According to PBEsol, SnSrTeO6 [P312, trigonal] has a mean electron mass of 0.42 m_e.
According to LDA, ZrS2I2 [C2/m, monoclinic] (remark: doubtful) has a mean electron mass of 1.44 m_e.
According to HSE06+D3(BJ), an isolated sheet of copper(II) sulfate [P2_1/m, monoclinic] (thickness of 3 layers) (remark: not the ground state; doubtful) has a mean electron mass of 2.98 m_e.
At the rVV10 level, As2OS2 [P1, triclinic] shows a mean electron mass of 0.30 m_e.
At the GAM level, CdZn2Te3 [Cmc21] shows a mean electron mass of 0.09 m_e.
According to SCAN+rVV10, LiAl3In2S4Se4 [P-4] has a mean electron mass of 0.25 m_e.
According to r2SCAN, PbGe4SeSTe3 [Cm, monoclinic] has a mean electron mass of 0.30 m_e.
According to r2SCAN, ordered Ba2PdTe0.25S0.75 [C2/m, monoclinic] has a mean electron mass of 0.55 m_e.
According to HSE06+D3, an isolated sheet of Al2MgSe4 [R-3m, rhombohedral] (layer number N = 1) has a mean electron mass of 0.18 m_e.
At the r2SCAN level, CuScBaSe3 [P2_1/m, monoclinic] shows a mean electron mass of 0.55 m_e.
According to MS1, TlHfS2Cl [P21/m] (remark: doubtful) has a mean electron mass of 0.86 m_e.
At the PBEsol+D3(BJ) level, BaBiSbB2O7 [R3] shows a mean electron mass of 0.57 m_e.
At the r2SCAN level, Cd4ZnS4Te [C2] shows a mean electron mass of 0.14 m_e.
According to HISS, AlGaInP3 [Cmc2_1, orthorhombic] (remark: doubtful) has a mean electron mass of 0.33 m_e.
According to r2SCAN, Ga6As4PSb [P1, triclinic] (remark: doubtful) has a mean electron mass of 0.19 m_e.
According to HISS, SrSbS2I [P2_1/m, monoclinic] has a mean electron mass of 0.34 m_e.
According to PBEsol+D3(BJ), Zn2PBr [I-42d, tetragonal] has a mean electron mass of 0.15 m_e.
According to SCAN+rVV10, a sheet of WMoS3Se [C2/m] (3 layers) has a mean electron mass of 0.46 m_e.
At the r2SCAN+D3(BJ)-ATM level, ordered Sn0.5Ge0.5S0.5Se1.5 [P2_1/m, monoclinic] shows a mean electron mass of 0.38 m_e.
At the PBEsol level, ordered Al0.2Ga0.8P0.4As0.6 [Cm, monoclinic] shows a mean electron mass of 0.08 m_e.
According to mBEEF, Ga2CuAuO4 [P-6m2, hexagonal] has a mean electron mass of 0.44 m_e.
According to r2SCAN, Ga2ScAlO6 [R3] has a mean electron mass of 0.39 m_e.
According to revTPSS, Li3ClI2 [Imm2] has a mean electron mass of 0.40 m_e.
At the HISS+SOC level, SrLaAgSe3 [P21/m] shows a mean electron mass of 0.46 m_e.